SevenNet-l3i5 (machine-learned potential) predicts that tantalum on the niobium site (Ta_{Nb}) (site 1 of 2) in monoclinic Hf2Nb3C5 [C2/m, #12] (1 in 9) has a ΔE_sub of -0.33 eV.

r2SCAN+D3(BJ) gives I substituting for Te in Nb3Te2 [I4/mmm] (1 in 10) a ΔE_sub of 0.66 eV.

PET-OMat-S (machine-learned potential) gives Se substituting for As in InGa3P2As2 [Amm2] (1 in 8) a ΔE_sub of -0.25 eV.

r2SCAN+D3(BJ) gives Nb substituting for Ti in BaSrTiSe4 [P21/m] (1 in 4) a ΔE_sub of 1.99 eV.

r2SCAN+SOC predicts that molybdenum on the niobium site (Mo_{Nb}) in tetragonal Nb4FeP [P4/mcc, #124] (1 in 16) (remark: doubtful: it includes the strain energy of another functional's geometry) has a ΔE_sub of 0.38 eV.

DFT-r2SCAN gives Ta substituting for W (site 1 of 2) in W2Ru5Co [Amm2] (1 in 8) a ΔE_sub of -0.46 eV.

DFT-r2SCAN gives phosphorus on the lead site (P_{Pb}) in rocksalt lead monoselenide [Fm-3m, #225] (1 in 16) a ΔE_sub of 2.73 eV.

OFR2 gives titanium on the niobium site (Ti_{Nb}) in rhombohedral Ba2LaNbO6 [R-3, #148] (1 in 4) (remark: doubtful: it includes the strain energy of another functional's geometry) a ΔE_sub of 1.65 eV.

DFT-r2SCAN predicts that Nb substituting for Sc (site 1 of 3) in Sc7P3 [P63mc] (1 in 28) has a ΔE_sub of 0.18 eV.

r2SCAN+rVV10 gives lead on the gallium site (Pb_{Ga}) (site 3 of 3) in monoclinic ordered Ga0.5Al0.5P [C2, #5] (1 in 9) a ΔE_sub of 2.40 eV.

PET-OMat-S+D3(BJ) (machine-learned potential) gives zinc on the cadmium site (Zn_{Cd}) (site 3 of 3) in monoclinic Cd3AsI3 [Pm, #6] (1 in 12) a ΔE_sub of -0.14 eV.

SOGGA gives ruthenium on the tantalum site (Ru_{Ta}) in M'-gadolinium orthotantalate (1 in 4) (remark: doubtful: it includes the strain energy of another functional's geometry) a ΔE_sub of 7.73 eV.

DFT-r2SCAN gives nitrogen on the oxygen site (N_{O}) in cubic SrCu7O12 [Im-3, #204] (1 in 24) a ΔE_sub of 3.73 eV.

DFT-HSE06 gives cadmium on the yttrium site (Cd_{Y}) in fergusonite yttrium orthoniobate [C2/c, #15] (1 in 4) (remark: doubtful: it includes the strain energy of another functional's geometry) a ΔE_sub of 10.10 eV.

DFT-PBEsol gives Fe substituting for Mn in Na2MnGeO4 [Pc] (1 in 4) a ΔE_sub of 1.10 eV.

DFT-PBEsol gives niobium on the tin site (Nb_{Sn}) in monoclinic Sr2SnF8 [C2/m, #12] (1 in 4) a ΔE_sub of -2.25 eV.

DFT-HSE06 gives barium on the lanthanum site (Ba_{La}) (next to 12 Ge) in hexagonal La2IrGe3 [P6/mmm, #191] (1 in 8) a ΔE_sub of 1.36 eV.

PET-OMat-S (machine-learned potential) gives nitrogen on the selenium site (N_{Se}) (6-fold site) in hexagonal Ti3Se4 [P63/m, #176] (1 in 16) a ΔE_sub of 0.46 eV.

HSE06+D3(BJ) gives gallium on the indium site (Ga_{In}) (site 1 of 4) in hexagonal ordered InSe0.5S0.5 [P63mc, #186] (1 in 24) a ΔE_sub of -0.13 eV.

DFT-r2SCAN gives indium on the silver site (In_{Ag}) in tetragonal Sr2YAg2 [P4/mbm, #127] (1 in 12) a ΔE_sub of -0.50 eV.

DFT-HSE06 predicts that tin on the gallium site (Sn_{Ga}) (site 1 of 3) in orthorhombic Sc4Ga3Ge [Pmm2, #25] (1 in 12) has a ΔE_sub of 0.05 eV.

DFT-HSE06 predicts that bismuth on the germanium site (Bi_{Ge}) (site 2 of 2) in rhombohedral MgSnGe2O6 [R3, #146] (1 in 8) (remark: doubtful: it includes the strain energy of another functional's geometry) has a ΔE_sub of 4.92 eV.

MACE-MPA-0 (machine-learned potential) predicts that tellurium on the bromine site (Te_{Br}) in a sheet of CaOBr (1 in 8) has a ΔE_sub of 2.69 eV.

r2SCAN+rVV10 predicts that Fe substituting for Ru in Ti3MoRu2 [P4/mmm] (1 in 8) has a ΔE_sub of 1.42 eV.

MS1 gives boron on the carbon site (B_{C}) (next to 2 Hf and 4 Ta) in tetragonal tetratantalum hafnium pentacarbide (HfTa4C5) [I4/m, #87] (1 in 15) (remark: doubtful: it includes the strain energy of another functional's geometry) a ΔE_sub of 0.30 eV.

MACE-MPA-0 (machine-learned potential) gives Cu substituting for Au (next to 4 Au and 8 Pd) in TiPd4Au3 [C2/m] (1 in 12) a ΔE_sub of 0.07 eV.

PET-MAD-S 1.6 (machine-learned potential) predicts that Sn substituting for In in LiCuIn2Se4 [I-42m] (1 in 8) has a ΔE_sub of 1.25 eV.

DFT-PBEsol predicts that cadmium on the tin site (Cd_{Sn}) (site 2 of 3) in hexagonal ZrMn6Sn6 [P6/mmm, #191] (1 in 18) has a ΔE_sub of 0.96 eV.

DFT-PBEsol predicts that silver on the palladium site (Ag_{Pd}) in hexagonal Zr2PtPdAl2 [P-6m2, #187] (1 in 6) (remark: doubtful) has a ΔE_sub of 1.33 eV.

DFT (LDA) gives tantalum on the scandium site (Ta_{Sc}) (site 1 of 2) in hexagonal Sc4InSnC2 [P-6m2, #187] (1 in 16) (remark: doubtful: it includes the strain energy of another functional's geometry) a ΔE_sub of -0.14 eV.

DFT-PBEsol predicts that copper on the mercury site (Cu_{Hg}) in cinnabar-type mercury(II) selenide (1 in 12) has a ΔE_sub of 0.73 eV.

DFT-PBEsol gives gallium on the zinc site (Ga_{Zn}) (4-fold site) in monoclinic Ba2Zn3In2 [C2/m, #12] (1 in 12) a ΔE_sub of -0.45 eV.